Within r²SCAN, polar Pca2₁ HfO2 containing Sc on 12.5% of cation sites together with compensating O-site vacancies on 3.12% of O sites (uniform cation-plane-crossing switching path through Pbcm (oxygen crosses), (111) film, ε_biax = 0%, one quasirandom Hf28Sc4O62 cell) (remark: not checked against measurements) is found to have a switching barrier of 167.5 meV per formula unit, an energy of the reversed state relative to the start, with the dopants left in place of 7.2 meV per formula unit and a spontaneous polarization (half the charge switched along c) of 70.7 μC/cm².

An O atom (of a hydroxyl; neighbours Ga at 1.86 Å (which has 4 O), Ga at 1.89 Å (4 O); H at 1.001 Å; 1.0 Å from the defect) at an O vacancy holding two H (charge +2; as one H on metal and a hydroxyl; the missing O was bonded to 3 Ga; nearest metals Ga at 1.6 Å, Ga at 2.6 Å, Ga at 3.0 Å, Ga at 3.3 Å and Ga at 3.3 Å) in amorphous oxide of Ga and Zn in the atomic ratio 5:1 was studied in LAK on r²SCAN geometries (remark: such values missed their lab check; a learned potential made the glass), where its quadrupole coupling C_Q of ¹⁷O equals 5.13 MHz and its field-gradient asymmetry η equals 0.66.

Within PBEsol, diffusion of the pair of substitutional Ti and a vacancy on Ni sites along the Σ5 (310)[001] symmetric tilt grain boundary in CsCl-type NiAl (remark: not checked against measurements) is found to have a segregation energy from the same defect in bulk NiAl (negative if bound) of -1.94 eV.

Within PBEsol, Fe_5 cluster on an h-BN monolayer (lowest-energy geometry found, no chemical reaction with the support) (remark: the same calculation in r2SCAN+rVV10 missed its lab check) is found to have a binding energy per atom against isolated adatoms (positive if bound) of 2.45 eV, an energy to detach one atom as an isolated adatom of 3.72 eV, an energy per atom relative to the bulk metal of 2.64 eV, a binding energy per atom against free atoms (positive if bound) of 3.01 eV and an energy to split into adsorbed clusters of 3 and 2 atoms of 3.75 eV.

A nitrogen-on-oxygen substitution in rhombohedral LaAlO3 (net magnetization 2 μB (q = +1), 1 μB (q = 0)) was studied in HISS + one-dimensional multiphonon theory with HSE06 coupling (remark: one charge is never the lowest (negative U); the spin is unsure; such values missed their lab check badly, and real capture can be far faster), where its direct multiphonon capture cross-section at 300 K (hole capture at charge 0) equals 3.2e-17 cm².

the gas-phase reaction MoO2BrI + HI → MoO2I2 + HBr was studied in PW6B95-D3(BJ)//ωB97X-D3(BJ) (remark: the same calculation in ωB97M-V missed its lab check on transition metals' reaction enthalpies), where its reaction enthalpy at 298 K equals 2.2 kJ/mol.

Within HISS, a Ga vacancy near the interface of HfO2 on GaAs(110) (7.1 Å into the GaAs from interface 2, the lower (110) face of GaAs against HfO2, at a site bonded to 4 As) (remark: one site in one model; the defect moves or rebonds away from this site; the same calculation in HSE06 missed its lab check) is found to have an effective correlation energy U (charge +2) of -0.53 eV, an effective correlation energy U (charge +1) of 1.08 eV, an effective correlation energy U (charge 0) of -1.02 eV and an effective correlation energy U (charge -1) of 0.51 eV.

Within PW6B95-D3(BJ)//ωB97X-D3(BJ), the gas-phase reaction of Rh(hfac)(CO)2 with HI to give RhH(hfac)I(CO)2 (hfac: hexafluoroacetylacetonate) (remark: the same calculation in ωB97M-V missed its lab check on activation energies) is found to have an activation enthalpy at 298 K (from separated reactants, singlet path) of 39.7 kJ/mol.

An O atom (bonded to 1 In, 1 Ga and 2 Zn; 3.82 Å from the defect) at interstitial H (charge +1; as a hydroxyl; nearest metals Zn at 2.2 Å, Zn at 2.6 Å, Ga at 2.7 Å, Ga at 2.8 Å and In at 2.9 Å) in amorphous In-Ga-Zn oxide (In:Ga:Zn = 1:2:1) was studied in r²SCAN (remark: not checked against measurements; a learned potential made the glass; without the cell's charged background, about 0.2 eV higher per unit of positive charge; with the core hole its sign may differ), where its initial-state O 1s binding-energy shift (relative to its element's mean in the defect-free film) equals -0.28 eV and its initial-state O 1s binding-energy shift (relative to the same atom without the defect) equals 0.20 eV.

Within r²SCAN, Si (Fd-3m) with Se on 3.12% of the Si sites (1.5×10²¹ cm⁻³) (periodic array of neutral dopants, at the undoped r2SCAN lattice, no spin-orbit coupling) (remark: not checked against measurements; its carriers are neither clearly free nor bound) is found to have a calculated mean energy of the impurity band in the gap (above the valence band edge) of 0.91 eV, a calculated bottom of the impurity band in the gap (above the valence band edge) of 0.33 eV, a calculated top of the impurity band in the gap (above the valence band edge) of 1.15 eV, a filling of the impurity band in the gap of 94 %, a share on Se of the impurity band in the gap of 14 % and a share on Se's neighbors of the impurity band in the gap of 37 %.

Within rev-vdW-DF2//r²SCAN+rVV10, the reaction N2H4 → NHNH2* + H* (dissociative adsorption) on bare Ti(0001) (1.19 nm² cell) (remark: r2SCAN+rVV10 missed its lab check on barriers; its electronic state is in doubt; may bind too weakly, as it quenches the slab's magnetism in r2SCAN+rVV10; r2SCAN+rVV10's magnetism here may be an artefact) is found to have an activation barrier (from the adsorbed state) of 0.15 eV.

A cerium-on-gallium substitution in monoclinic Ga2O3 (octahedrally coordinated Ga site, q = +1, defect density 1e20 cm⁻³, without phonon-carrier scattering) was studied in r²SCAN + T-matrix and Boltzmann transport (remark: this method missed its lab check on dopants that give free carriers; the defect's scattering is probably a little low), where its mean phonon-defect scattering rate (1.5 THz) equals 38 ns⁻¹, its mean phonon-defect scattering rate (2 THz) equals 82 ns⁻¹, its mean phonon-defect scattering rate (3 THz) equals 110 ns⁻¹, its mean phonon-defect scattering rate (4 THz) equals 85 ns⁻¹ and its mean phonon-defect scattering rate (6 THz) equals 83 ns⁻¹.